Computed values

When LiRh₂Be₂ [P4/mbm] is calculated with DFT-r2SCAN, the free-carrier plasma frequency is 4.55 eV, the rms Fermi velocity ⟨v_F²⟩^(1/2) is 5.40 ×10⁵ m/s, the ρλ is 13.5 ×10⁻¹⁶ Ω m², the plasma frequency along the direction where it is lowest is 4.36 eV, the largest intraband plasma frequency is 4.92 eV and the product of resistivity and electron mean free path along the most favourable axis is 11.1 ×10⁻¹⁶ Ω m². We ran DFT-r2SCAN on Pt₃Te₂ [C2/c] and found that its free-carrier plasma frequency is 3.50 eV, its rms Fermi velocity ⟨v_F²⟩^(1/2) is 4.85 ×10⁵ m/s, its ρλ is 20.7 ×10⁻¹⁶ Ω m², its plasma frequency along the direction where it is lowest is 3.07 eV, its largest intraband plasma frequency is 4.18 eV and its product of resistivity and electron mean free path along the most favourable axis is 15.6 ×10⁻¹⁶ Ω m². When Y6Mg23Sn [Fm-3m] is calculated with DFT-r2SCAN, the free-carrier plasma frequency is 2.49 eV, the rms Fermi velocity ⟨v_F²⟩^(1/2) is 3.20 ×10⁵ m/s and the ρλ is 29.3 ×10⁻¹⁶ Ω m². When Hf5Rh6Au [Immm] is calculated with DFT-r2SCAN, the free-carrier plasma frequency is 3.74 eV, the rms Fermi velocity ⟨v_F²⟩^(1/2) is 4.36 ×10⁵ m/s, the ρλ is 16.2 ×10⁻¹⁶ Ω m², the plasma frequency along the direction where it is lowest is 2.86 eV, the largest intraband plasma frequency is 4.88 eV and the product of resistivity and electron mean free path along the most favourable axis is 9.79 ×10⁻¹⁶ Ω m². When LiUTiS₄ [Imma] is calculated with DFT-r2SCAN, the free-carrier plasma frequency is 0.78 eV, the rms Fermi velocity ⟨v_F²⟩^(1/2) is 1.02 ×10⁵ m/s, the ρλ is 95.9 ×10⁻¹⁶ Ω m², the plasma frequency along the direction where it is lowest is 0.60 eV, the largest intraband plasma frequency is 0.89 eV and the product of resistivity and electron mean free path along the most favourable axis is 79.7 ×10⁻¹⁶ Ω m². When LuOs₃B₂ [P6/mmm] is calculated with DFT-r2SCAN, the free-carrier plasma frequency is 4.40 eV, the rms Fermi velocity ⟨v_F²⟩^(1/2) is 4.66 ×10⁵ m/s, the ρλ is 12.8 ×10⁻¹⁶ Ω m², the plasma frequency along the direction where it is lowest is 3.90 eV, the largest intraband plasma frequency is 5.26 eV and the product of resistivity and electron mean free path along the most favourable axis is 10.0 ×10⁻¹⁶ Ω m². We ran DFT-r2SCAN on SrMg₂Au₄Zn [R-3m] and found that its free-carrier plasma frequency is 4.86 eV, its rms Fermi velocity ⟨v_F²⟩^(1/2) is 7.97 ×10⁵ m/s, its ρλ is 17.9 ×10⁻¹⁶ Ω m², its plasma frequency along the direction where it is lowest is 3.35 eV, its largest intraband plasma frequency is 5.46 eV and its product of resistivity and electron mean free path along the most favourable axis is 14.7 ×10⁻¹⁶ Ω m². We ran r²SCAN+rVV10 on V₃MoSe₈ [Pm] and found that its free-carrier plasma frequency is 0.88 eV, its rms Fermi velocity ⟨v_F²⟩^(1/2) is 2.47 ×10⁵ m/s, its ρλ is 161 ×10⁻¹⁶ Ω m², its plasma frequency along the direction where it is lowest is 0.22 eV, its largest intraband plasma frequency is 1.09 eV and its product of resistivity and electron mean free path along the most favourable axis is 108 ×10⁻¹⁶ Ω m².